1. ScFe₂MoN (P4/mmm, no. 123): PBEsol+DMFT (remark: not the ground state) largest local d moment surviving at long times in the paramagnet 1.336 μ_B, largest unscreened (instantaneous) d-shell local moment 2.134 μ_B, effective mass enhancement 2.553
2. SnHgYb (P6₃mc, no. 186), +2% isotropic strain within the (0001) plane: optB86b-vdW (remark: doubtful) N(E) within ~0.2 eV of E_F 0.203 states/eV per atom
3. WScMg₂SO₅ (P1, no. 1): r²SCAN average distance d_avg from S to the 4 nearest atoms 2.485 Å
4. TlKI₂ (R3m, no. 160), same cell size and shape as RbTlI₂: GGA-PBEsol (remark: without LO-TO splitting) ω_max(Γ) 98 cm-1